r²SCAN gives CoNiSi4 in P4/mmm (at 1.5 GPa) an electronic DOS in a window of about ±0.2 eV centered on the Fermi energy of 0.171 states/eV per atom. PET-OMat-S (machine-learned potential) predicts that In8Sb5As3 in Pm has a lowest Γ-point phonon frequency excluding acoustic modes (imaginary reported as negative) of 31.61 cm^-1. optB88-vdW predicts that WS3 in P-421m has a formation energy of -0.42 eV atom⁻¹. SevenNet-l3i5 (machine-learned potential) gives Pd3Ag3Sn2 in Pmm2 an atomic volume of 17.7 Å3/atom. HSE06@PBE predicts that ordered In0.125Al0.875N in P3m1 (+2% (10-10) biaxial strain) has a calculated lowest direct band-gap energy E_dir of 2.328 eV. PET-OMAD-S (machine-learned potential) gives La5Pb3 in P6_3/mcm (remark: doubtful: it relaxed to a cell whose proportions differ from the given one's by over 8%) a formation energy of -0.53 eV atom⁻¹. Experiment gives it a formation enthalpy of -575.7 kJ/mol (direct isoperibol calorimetry). PET-OMAD-S (machine-learned potential) gives ordered Hf0.8Ti0.2N in C2/m an atomic volume of 11.0 Å3/atom. PET-OMat-S (machine-learned potential) predicts that Sr2Ag2SiGe in Pmm2 (remark: doubtful: it relaxed to a cell whose proportions differ from the given one's by over 8%) has a G_VRH of 22.00 GPa and a Hill-averaged Young's modulus of 56.54 GPa. GGA-PBEsol gives Ru3CoNi8 in Pmmm an atomic volume of 11.1 Å3/atom. HSE06@PBE gives LaYNb2O8 in C2 (strained +2.25% in shear between [001] and [010]) a calculated lowest direct band-gap energy E_dir of 5.770 eV. PET-MAD-S 1.6 (machine-learned potential) gives Ruddlesden-Popper Sr2SnO4 in I4/mmm (-0.75% biaxial strain in the (001) plane) an E_strained − E_unstrained of 1.225 meV per atom and a mean in-plane stress σ∥ (positive = tensile) of -1.829 GPa. PET-OMat-S (machine-learned potential) predicts that CoPtPd in P3m1 has an atomic volume of 14.2 Å3/atom.